Calculated properties

transition-state theory on rev-vdW-DF2//r2SCAN+rVV10 predicts that the reaction Mo(C6H6)* + H2 → Mo(H2)* + C6H6 (with the co-reactant's H-H bond parted) on a-Al2O3 surface (7.2 OH·nm⁻²) after conversion of Mo(C6H6)2 to Mo(C6H6)* with C6H6 evolution (in-plane cell area 1.11 nm², pressure of the gas 10 Pa) (remark: not checked against measurements; a higher saddle may lie on the way; a lower path may exist; a spin crossing wasn't calculated; an upper limit; one patch of a glass that a learned potential made; the precursor's own reaction is doubtful; the products lie above the transition state; the slab has a lower form) has an Arrhenius activation energy at 250 °C, relative to the adsorbed state of 0.58 eV, a log10 of the first-order rate constant for reaction of the adsorbed species, in s⁻¹, at 250 °C of 7.8 and a log10 of the reaction probability per surface collision at 250 °C of -12.8. ωB97X-D3(BJ) gives the gas-phase ligand exchange MoH2Cp2 + SiH3N(CH3)2 → MoH(N(CH3)2)Cp2 + SiH4 a new Mo–N bond length in the first product of 2.06 Å, a Mayer bond order of the new Mo-N bond in the first product of 0.84, a Hirshfeld charge of Mo in the first product of 0.48 e, a distance between the newly bonded Si and H atoms in the second product of 1.48 Å, a MBO of the newly formed Si–H bond in product 2 of 0.96 and a Hirshfeld charge at the Si center of the second product of 0.29 e. a collision-limit estimate on ωB97M-V//PBE0-D3(BJ) predicts that the gas-phase reaction [In(NH2)3]2 → 2 In(NH2)3 (remark: not checked against measurements) has an upper-bound log10 k(p→∞) at 200 °C, with k in s⁻¹ of -2.5, an upper-bound log10 k(p→∞) at 300 °C, with k in s⁻¹ of 1.3 and an upper-bound log10 k(p→∞) at 400 °C, with k in s⁻¹ of 4.0. DD-RSH-CAM gives silicon incorporated on the tellurium sublattice in zinc-blende ZnTe an emission bandwidth at 300 K for electron capture by a center of charge -1 of 0.32 eV. r2SCAN meta-GGA predicts that an O atom (bonded to 1 In, 2 Ga and 1 Zn at 1.94 to 2.25 Å) in amorphous 3:1:1 indium-gallium-zinc oxide (pristine structure from quench run 1) (remark: such values missed their lab check; a learned potential made the glass) has a NQCC C_Q for ¹⁷O of 1.53 MHz and an electric field gradient asymmetry parameter of 0.75. PBE0-D3(BJ) on r2SCAN+rVV10 geometries gives the reaction Si-N + HF → Si-F + H-N of one molecule with one Si-N bond in amorphous SiCN:H with a hydrogen content of 21 at.% (simulation cell Si46N32C26H28) (single site selected for low E_TS, d(Si–N) = 1.77 Å, attacked Si bonded to 1 H + 3 N, leaving N to 3 Si, ∠Si–N–Si = 113° and 116° from this bond) (remark: not checked against measurements; the glass is a bond-switching model; this glass's gap and easiest reactions may be those of defects) an initial-state energy (molecule next to the bond) referenced to the free gas and the bare glass of -0.44 eV. scalar-relativistic r2SCAN predicts that the Cd + Sn system (two neutral atoms in free space) (lowest electronic state obtained, classical binary collision, repulsive part of the potential only, energy in the centre-of-mass frame) (remark: not checked against measurements) has a momentum transfer cross-section σ_mt at a collision energy of 100 eV of 5.44 Å², a momentum transfer cross-section σ_mt at a collision energy of 300 eV of 3.56 Å², a momentum transfer cross-section σ_mt at a collision energy of 1000 eV of 1.99 Å² and a momentum transfer cross-section σ_mt at a collision energy of 3000 eV of 1.09 Å². r2SCAN+rVV10 predicts that the reaction Si-H + NH3 → Si-NH2 + H2 of one molecule with one Si-H bond in Si44N62H26 model of a-SiN:H with 20% hydrogen content (at one 1.46 Å bond picked as typical, with the attacked Si bonded to 1 H and 3 N, and the leaving H to 1 Si, at the transition state) (remark: the glass is a bond-switching model) has an imaginary frequency ν‡ with the rest of the glass network frozen of 1421 cm⁻¹, a Si–H distance (attacked atom to leaving atom) of 1.83 Å, a Si(attacked)–N(molecule) distance of 1.86 Å, a r(N_mol···H_transferred) of 1.31 Å and a H–H distance between the leaving and transferred atoms of 1.01 Å. PBEsol (partly with r2SCAN force constants) + T-matrix and Boltzmann transport predicts that lanthanum incorporated on the silicon sublattice in beta-Si3N4 (q = -1, La relaxed off-site to a vacancy–interstitial-like geometry, no electron–phonon scattering, defect density 1e20 cm⁻³, T = 300 K, relaxation time approximation) (remark: the same calculation in r2SCAN missed its lab check on dopants that give free carriers; the defect's scattering is probably a little low; this method makes the pure crystal's conductivity far too high) has a vibrational frequency below which modes carry 50% of the phonon heat flux of 4.0 THz and a phonon mean free path at 50% cumulative thermal conductivity of 77 nm. r2SCAN-D4//ωB97X-D3(BJ) gives the gas-phase protolysis Ni(CH2CHCH2)Cp + CH3OH → Ni(CH3O)Cp + CH3CHCH2 (remark: the same calculation in ωB97M-V missed its lab check on activation energies; spin-contaminated) a ΔH‡(298 K) relative to separated reactants on the singlet surface of 54.4 kJ/mol. r2SCAN+rVV10 gives the reaction C6H9* + H* → BuCCH at a full inhibitor layer of 1-hexyne (bound by BuCCH + OH* → C6H9* + H2O; 5.0 per nm²) on amorphous HfO2 surface with an OH density of 6.7 nm⁻² (1.19 nm² periodic slab model) (remark: this method missed its lab check on layers' densities and losses; one patch of a glass that a learned potential made; the reference surface relaxed to a lower form) an energy barrier of 0.72 eV, an energy change of reaction, with the products still adsorbed of 0.04 eV, a reaction energy after desorption of the gaseous product of 0.56 eV and an energy required to desorb the gaseous product of 0.52 eV. r2SCAN meta-GGA gives Te on As's site at the As core of the 30° Shockley partial in GaAs (space group F-43m) (Burgers vector 1/6⟨112⟩, line along ⟨110⟩, glide plane (111), core structure: glide set, with its core atoms paired along the line, one defect per 16.0 Å of line) (remark: not checked against measurements; includes the potential of a charged line, which depends on the cell) an ε(+1/-1) − E_VBM,bulk at the core of 0.25 eV. r2SCAN+rVV10 gives polar orthorhombic (Pca21) Hf0.5Zr0.5O2 with Sc on 3.12% of the cation sites and Ta on 3.12% of the cation sites (stress-free, one Hf15Zr15ScTaO64 SQS, homogeneous ferroelectric reversal along the tetragonal-mediated path) an average anion displacement during polarization switching, measured against the cations of 0.572 Å and an average dynamical charge per anion along the switching path of -1.96 e. r2SCAN+rVV10 predicts that a RhAl(001)/PbTiO3(001)/RhAl(001) capacitor (P4mm film, Rh-terminated electrodes) under short-circuit boundary conditions (16 cation planes thick, ending in TiO2 below and PbO above, CsCl-type RhAl strained to fit the film, abrupt single-domain model) (remark: not checked against measurements) has a minor principal strain imposed on the electrode to fit the film (positive in tension) of -7.8 % and an algebraically larger principal strain of the electrode made commensurate with the film (compression negative) of -7.8 %. ωB97M-V/C-PCM//B3LYP-D4 gives aqueous Si-Ge scission with the HF/H3O⁺ pair as the etchant (Si(GeH3)(OH)2-GeH3 cluster for SiGe) (associative reaction path, 1 M etchant as a preformed complex, 3 added explicit waters) (remark: this method missed its lab check; ωB97M-V's barriers for Ge and SiGe are far above those from measured etch rates) an effective activation Gibbs energy at 25 °C (maximum rise above the lowest preceding minimum, reactants included) of 94.5 kJ/mol and a log10 of the Eyring rate constant per bond (s⁻¹) at 25 °C and 1 M preassociated etchant of -3.8. harmonic transition-state theory on r2SCAN+rVV10//rev-vdW-DF2 gives the dissociation of adsorbed BCl3 into adsorbed BCl2 and Cl on B-precovered Mo(321) (23.4 B atoms per nm²) (periodic surface cell of 1.11 square nanometres) (remark: the same calculation in rev-vdW-DF2 missed its lab check on clean surfaces' barriers; the surface itself rearranges; the layer rearranges into a lower form than its reference; an adsorbed state may be short-lived; the layer has a lower arrangement that the search missed; the saddle has no imaginary mode on a rigid slab; counts from the reactant's rearranged layer) a log10 of the forward rate constant in s⁻¹ at 200 °C of 12.3, a log10 of the forward rate constant in s⁻¹ at 300 °C of 12.4 and a log10 of the forward rate constant in s⁻¹ at 400 °C of 12.4.